DFT results

LiCa3MgB3N6 (space group R-3m), +3.6% equibiaxial strain in (0001), other strain components zero by DFT (PBEsol) -> strain energy 21.40 meV/atom, average in-plane stress (tensile positive) 7.414 GPa
InAlSb2 (space group P3m1), -1.2% biaxial strain in the (0001) plane by SevenNet-0 (machine-learned potential) -> strain energy 1.911 meV/atom, average in-plane stress (tensile positive) -0.761 GPa